[GGA-PBEsol] theta-Al2Cu (space group I4/mcm), P = 3 GPa (remark: without LO-TO splitting): ω_max(Γ) = 341 1/cm
[r²SCAN] TaZn2 (space group Fd-3m): ρ(300 K) = 18.9 μΩ-cm
[r²SCAN] KVF3 (space group Pm-3m), in the KMgF3 lattice: frequency of the lowest Γ-point optical mode (negative values denote imaginary frequencies) = 151.5 1/cm
[GGA-PBEsol] delafossite CuInO2: unit-cell parameter a = 3.310 angstrom, unit-cell parameter c = 17.31 angstrom, theoretical density = 6.380 g/cm³, average distance from each atom to its closest neighbor = 1.915 angstrom, shortest center-to-vertex distance in the Cu coordination polyhedron = 1.824 angstrom, maximum first-shell bond length around copper = 1.824 angstrom; vs experimental value: a = 3.292, c = 17.388 Å (delafossite)